First-principles data

rhombohedral Ir1 La6 O12 (R3̄, #148), +2.4% uniaxial strain along [0001], other dimensions held by r²SCAN -> lowest optical phonon at the zone centre (negative if imaginary) 81.86 cm⁻¹
trigonal O9 Sn1 Sr3 Ti2 (P3̄m1, #164) by rigid-ion Morse (force field) -> lowest optical phonon at the zone centre (negative if imaginary) 115.9 cm⁻¹
rhombohedral C1 Hf2 (R3̄m, #166) by HSEsol -> calculated band gap 0.00 eV
tetragonal ordered Sr₀.₈Ba₀.₂S (I4/mmm, #139) by SevenNet-l3i5+D3(BJ) (machine-learned potential) -> elastic constant C44 18.36 GPa, Poisson's ratio (Hill average) 0.276, longitudinal speed of sound in a polycrystal 4.665 km/s, transverse speed of sound in a polycrystal 2.595 km/s, elastic Debye temperature 283.0 K
tetragonal Cu2 Sr1 Te2 (I4/mmm, #139) by PET-MAD-S 1.6 (machine-learned potential) (remark: without LO-TO splitting) -> highest zone-center phonon frequency 144 cm⁻¹
monoclinic lithium orthoniobate (Li₃NbO₄) (C2/m, #12) by HSE -> formation energy -2.44 eV per atom
orthorhombic Au3 Cu3 Hf3 Ti2 Zr1 (Cmm2, #35), +2.4% uniaxial strain along [001], other dimensions held by r²SCAN -> density of states within about 0.4 eV of the Fermi level 0.529 states/eV per atom, energy relative to the unstrained cell 6.177 meV/atom, uniaxial stress, positive in tension 4.608 GPa
monoclinic Ca1 Li1 S3 Y1 (C2/m, #12) by r²SCAN -> lowest optical phonon at the zone centre (negative if imaginary) 89.55 cm⁻¹
monoclinic Al3 As5 In3 Sb1 (Cm, #8) by PET-OMAD-S (machine-learned potential) -> volume 26.4 Å³ per atom
monoclinic Hf1 Mo3 S1 Se5 Te2 (Pm, #6) by LDA (remark: doubtful: it includes the strain energy of another functional's geometry) -> energy of mixing from Mo4SSe5Te2 and Hf4SSe5Te2 in the Pm structure 29.51 meV/atom
Au2CuSbSe4 (I-42m), at 2 GPa by HSE -> density of states within about 0.2 eV of the Fermi level 0.045 states/eV per atom
half-Heusler LiAlSn by PET-MAD-S 1.6 (machine-learned potential) -> longitudinal speed of sound in a polycrystal 5.148 km/s, transverse speed of sound in a polycrystal 3.172 km/s, elastic Debye temperature 371.6 K
orthorhombic Al1 As3 In3 N1 (Pmm2, #25), at 2 GPa by HSE (remark: doubtful) -> calculated smallest direct gap 0.246 eV
orthorhombic Ba2 Ga4 In1 Mg1 Zn2 (C222, #21), -1.5% biaxial strain in the (001) plane by r2SCAN+rVV10+SOC -> volume 22.8 Å³ per atom
LiBaAs (P-6m2) by r2SCAN+D3(BJ) -> formation energy -1.14 eV per atom
Mg2GeO4 (Fd-3m) by HISS -> lowest optical phonon at the zone centre (negative if imaginary) 218.1 cm⁻¹
monoclinic Bi2 Cl1 In1 Se2 Te2 (Cm, #8) by r²SCAN (remark: doubtful: it relaxed to a cell whose proportions differ from the given one's by over 8%) -> longitudinal speed of sound in a polycrystal 2.396 km/s, transverse speed of sound in a polycrystal 1.232 km/s, elastic Debye temperature 130.6 K
Au3Cu5 (Cmmm), at 6 GPa by PBEsol+D3 -> calculated band gap 0.00 eV
tetragonal ordered ZnGe₀.₅Si₀.₅As₂ (I4̄, #82) by GGA-PBEsol (remark: doubtful) -> mean electron effective mass 0.05 electron masses
Sn3Cd2HgTe6 (P3m1) by GGA-PBEsol -> volume 38.6 Å³ per atom
monoclinic Se1 Te1 W1 (C2/m, #12) by optB88-vdW -> density of states within about 0.2 eV of the Fermi level 0.261 states/eV per atom
MgZn4S5 (I-4m2) by r2SCAN+rVV10 -> formation energy -1.15 eV per atom
trigonal ordered CdS₀.₅Se₀.₂₅Te₀.₂₅ (P3m1, #156) by r²SCAN -> formation energy -0.71 eV per atom
Pd2NiGa (P4/mmm) by HSE -> volume 13.8 Å³ per atom
AgBrCl (P21/m), -1% uniaxial strain along [010] by HSE06+D3(BJ) (remark: without LO-TO splitting) -> highest zone-center phonon frequency 248 cm⁻¹
W2Ru2GeSi7 (P4mm) by MACE-MPA-0 (machine-learned potential) -> elastic constant C44 97.85 GPa, Poisson's ratio (Hill average) 0.315, longitudinal speed of sound in a polycrystal 6.256 km/s, transverse speed of sound in a polycrystal 3.253 km/s, elastic Debye temperature 455.2 K
trigonal Al2 C1 (P3̄m1, #164) by GGA-PBEsol -> density of states within about 0.2 eV of the Fermi level 0.149 states/eV per atom, Drude plasma energy (mean over directions) 4.523 eV, Drude plasma energy (in the basal plane) 4.356 eV, Drude plasma energy (along c) 4.839 eV, resistivity times mean free path, ρλ (mean over directions) 20.54 10⁻¹⁶ Ω m², resistivity times mean free path, ρλ (in the basal plane) 24.15 10⁻¹⁶ Ω m²
TaRhCo (P63/mmc), +3% biaxial strain in the (0001) plane, other dimensions held by HSE (remark: without LO-TO splitting) -> highest zone-center phonon frequency 244 cm⁻¹
Rb2CuAuO4 (Amm2) by r²SCAN -> volume 20.7 Å³ per atom
In3Ga2As5 (Imm2) by r2SCANh -> calculated smallest direct gap 0.731 eV
trigonal Hf2 N3 Sc1 (P3̄m1, #164) by GGA-PBEsol -> lowest optical phonon at the zone centre (negative if imaginary) 109.7 cm⁻¹, resistivity from phonons at 300 K (in the basal plane) 11.50 μΩ cm, resistivity from phonons at 300 K (along c) 13.24 μΩ cm, electron-phonon coupling constant λ 0.521, electrons' mean free path at 300 K 8.098 nm
tetragonal Pt5 Ti3 (P4/mmm, #123) by r²SCAN -> density 14.87 g/cm³, mean distance to the nearest neighbour 2.662 Å, lattice constant a 3.317 Å, lattice constant c 11.36 Å, mean distance from the Pt site to its first shell of neighbours 2.842 Å